Simulation summary

At the r2SCAN+rVV10 level, monoclinic Ga₂ZrBr₆ (#14) shows an electron density of states mass of 2.4 m_e, an effective density of conduction states at 300 K of 9.4e+19 per cm³, a distance to the next conduction band of 0.04 eV, a hole mass of 1.8 m_e, a hole density of states mass of 2.5 m_e and an effective density of valence states at 300 K of 1e+20 per cm³.